Calculated properties

Task: estimate the r2SCAN result for tetragonal francium gallium fluoride (Fr₂GaF₅) (P4/mmm).
Answer: electron density of states mass 0.50 m_e, effective density of conduction states at 300 K 8.8e+18 per cm³, distance to the next conduction band 2.05 eV, hole mass 5.7 m_e, hole density of states mass 4.5 m_e and effective density of valence states at 300 K 2.4e+20 per cm³

Task: estimate the r2SCAN result for Sr2NbN3 (Cmc21).
Answer: electron density of states mass 1.1 m_e, effective density of conduction states at 300 K 3e+19 per cm³, distance to the next conduction band 0.09 eV, hole mass 4.6 m_e, hole density of states mass 5.4 m_e and effective density of valence states at 300 K 3.1e+20 per cm³

Q: What does r²SCAN+rVV10 give for triclinic C₃₂H₂₆N₂O₂S₄ (P1̄)?
A: The electron density of states mass is 5.4 m_e, the effective density of conduction states at 300 K is 3.2e+20 per cm³, the distance to the next conduction band is 0.82 eV, the hole mass is 6.1 m_e, the hole density of states mass is 5.0 m_e and the effective density of valence states at 300 K is 2.8e+20 per cm³.

Q: What does r²SCAN+rVV10 give for orthorhombic Ca₃TeSe₂ (Immm)?
A: The electron density of states mass is 0.90 m_e, the effective density of conduction states at 300 K is 2.1e+19 per cm³, the distance to the next conduction band is 0.56 eV, the hole mass is 0.49 m_e, the hole density of states mass is 0.57 m_e and the effective density of valence states at 300 K is 1.1e+19 per cm³.

Q: What does r²SCAN+U give for orthorhombic zinc chromium vanadium oxide (ZnCrVO₄) (Imma)?
A: The electron density of states mass is 2.6 m_e, the effective density of conduction states at 300 K is 1.1e+20 per cm³, the distance to the next conduction band of its spin is 0.24 eV, the distance to the conduction bottom of the other spin is 0.85 eV, the hole mass is 2.9 m_e and the hole density of states mass is 2.4 m_e.

Task: estimate the r²SCAN+U result for monoclinic Ti(SO₃)₂ (P2₁/c).
Answer: electron density of states mass 3.5 m_e, effective density of conduction states at 300 K 1.7e+20 per cm³, distance to the next conduction band 0.00 eV, hole mass 1.6 m_e, hole density of states mass 1.8 m_e and effective density of valence states at 300 K 5.9e+19 per cm³

Q: What does r2SCAN give for rhombohedral promethium samarium nitride (Pm₃Sm₅N₈) (R3̄m)?
A: The electron density of states mass is 0.42 m_e, the effective density of conduction states at 300 K is 6.8e+18 per cm³, the distance to the next conduction band is 0.00 eV, the hole mass is 0.44 m_e, the hole density of states mass is 1.2 m_e and the effective density of valence states at 300 K is 3.3e+19 per cm³.

Task: estimate the r2SCAN result for FeSi-type RuSi (P2₁3).
Answer: electron density of states mass 19 m_e, effective density of conduction states at 300 K 2e+21 per cm³, distance to the next conduction band 0.00 eV, hole mass 2.0 m_e, hole density of states mass 6.2 m_e and effective density of valence states at 300 K 3.8e+20 per cm³

Task: estimate the r²SCAN+rVV10 result for orthorhombic C₅H₃N₃O₅ (Pna2₁).
Answer: electron density of states mass 13 m_e, effective density of conduction states at 300 K 1.2e+21 per cm³, distance to the next conduction band 0.00 eV, hole mass 4.5 m_e, hole density of states mass 7.9 m_e and effective density of valence states at 300 K 5.6e+20 per cm³

Q: What does r²SCAN+U give for monoclinic sodium gallium chromium oxide (Na₃GaCr₂O₆) (C2/m)?
A: The electron density of states mass is 10 m_e, the effective density of conduction states at 300 K is 8.5e+20 per cm³, the distance to the next conduction band of its spin is 0.10 eV, the hole mass is 8.9 m_e, the hole density of states mass is 20 m_e and the effective density of valence states at 300 K is 2.2e+21 per cm³.

Q: What does r²SCAN+rVV10 give for monoclinic CsAuP₂S₇ (C2/c)?
A: The electron density of states mass is 2.5 m_e, the effective density of conduction states at 300 K is 9.8e+19 per cm³, the distance to the next conduction band is 0.00 eV, the hole mass is 6.3 m_e, the hole density of states mass is 9.5 m_e and the effective density of valence states at 300 K is 7.3e+20 per cm³.

Task: estimate the r²SCAN+U result for MnSn3(PO4)4 (Pm).
Answer: electron density of states mass 1.1 m_e, effective density of conduction states at 300 K 2.7e+19 per cm³, distance to the next conduction band of its spin 0.81 eV, hole mass 1.9 m_e, hole density of states mass 3.4 m_e and effective density of valence states at 300 K 1.6e+20 per cm³